Calculated properties

Calculations on KRb₃Li₂Bi₂ [Pm] with HISS yield a computed band gap of 1.0 eV.
With HSE12, we obtain for ZnPt₂In [Pmm2] a computed band gap of 0.0 eV.
With HSE06, we obtain for SnHg6S3Te4 [Cm] a computed band gap of 0.7 eV.
With MS2, we obtain for BaAgSi₂P₃ [P2₁/m] (on the lattice of BaCuSi2P3) a computed band gap of 1.1 eV.
With PBEsol, we obtain for Cd2Si2AsP3 [C2] (on the lattice of Cd2Ge2AsP3) a computed band gap of 1.2 eV.
With HSE06, we obtain for TiIn₄N₅ [I4̄m2] (remark: doubtful: a missing or small moment may come from starting with too little spin, or none) a computed band gap of 0.0 eV.
With LAK, we obtain for InNbO₄ [P2/c] a computed band gap of 4.0 eV.
Calculations on SrTlClBr2 [P21/m] with WC yield a computed band gap of 3.4 eV.
With HSE06, we obtain for In₅P₄Sb [Cm] a computed band gap of 0.7 eV.
Calculations on MgPb₂SnTe₄ [P2/m] with HSE06 yield a computed band gap of 0.4 eV.
With r2SCAN, we obtain for Sc₆AlN₇ [R3̄] a computed band gap of 0.6 eV.
Calculations on MgCuPd2 [P4/mmm] (on the lattice of MgPtPd2) with MS1 yield a computed band gap of 0.0 eV.
Calculations on Ti₂ZnGa₅ [Cmmm] with HISS+SOC yield a computed band gap of 0.0 eV.
Calculations on Cd₂Hg₂SeS₃ [C2] with r2SCAN yield a computed band gap of 0.5 eV.
Calculations on RbAsS2 [Cc] (+2% biaxial strain in the (010) plane, other dimensions held) with TPSS yield a computed band gap of 2.2 eV.
Calculations on LaCoAl₅ [P4/mmm] with AM05 yield a computed band gap of 0.0 eV.
Calculations on HfTi₃N₄ [Pmmm] with PBEsol+SOC yield a computed band gap of 0.0 eV.
Calculations on brownmillerite Ca₂Al₂O₅ with MS1 yield a computed band gap of 4.1 eV.
Calculations on CaBe2N2 [I4/mcm] with MN12-SX yield a computed band gap of 4.0 eV.
Calculations on AgInBr₂I₂ [P1] with r2SCAN yield a computed band gap of 2.5 eV.
With HSE06, we obtain for Fr₂ZnCdI₆ [P3̄m1] a computed band gap of 2.9 eV.
With RS-DDH, we obtain for α-WO₃ [P4/nmm] (-3.6% biaxial strain in the (100) plane) (remark: doubtful: the cell's symmetry or starting geometry may have kept it from a lower structure) a computed band gap of 1.5 eV. Experiment gives unstrained WO3 (P21/c) a band gap of 2.6 eV.
Calculations on Ge₂N₂O [Cmc2₁] (+1.6% biaxial strain in the (001) plane, other dimensions held) with PBEsol yield a computed band gap of 2.6 eV.
Calculations on Na2SeI4 [I4/mmm] with DSH yield a computed band gap of 2.8 eV.